Calculated properties

wurtzite GaN [P63mc], Fe on Ga's site next to S on N's site, charge 0, Cs symmetry, local vibrational mode: the 3rd highest of 3, in a phonon gap by r²SCAN → proportion of the vibrational mode's kinetic energy localised on the sulfur of the defect 0.73, kinetic energy fraction of the mode localized on a Ga neighbor at 2.24 Å from the defect S 0.10, kinetic energy fraction of the mode localized on a Fe neighbor at 2.25 Å from the defect S 0.08, kinetic energy fraction of the mode localized on a Ga neighbor at 2.23 Å from the defect S 0.06, tilt of the defect S atom's oscillation direction away from the c-axis 28 °